Simulation summary

| formula | case | theory | remark | result |
|---|---|---|---|---|
| thermal ALD of iridium from (ethylcyclopentadienyl)(1,5-cyclooctadiene)iridium and O2 on Ir(111) | doses: 10 Pa for 2 s then 100 Pa for 10 s, with 5 s purges, cod: 1,5-cyclooctadiene | a mean-field microkinetic model on optB88-vdW//rev-vdW-DF2 (worse than guessing on published processes) | this model missed its lab check; the model has no sink for the precursor's carbon, so any that stays limits growth; self-limited growth | net per-cycle Ir growth at 300 °C 0.52 atoms/nm² |
| thermal ALD of IrSi on Si-terminated IrSi(011) (axes b < a < c) from IrCl3, then SiH4, then H2 | doses: 10 Pa for 2 s then 100 Pa for 10 s then 100 Pa for 10 s, with 5 s purges | a mean-field microkinetic model on r2SCAN+rVV10//rev-vdW-DF2 (worse than guessing on published processes) | this model missed its lab check; growth from the precursor alone may be false; some by-products' volatility is assumed; saturation is unsure, as dense layers rebuild the surface; unlimited, CVD-like growth from an endless supply of gas, off the film's composition | net per-cycle Ir growth at 400 °C 1300 atoms/nm²; net per-cycle Si growth at 400 °C 2200 atoms/nm² |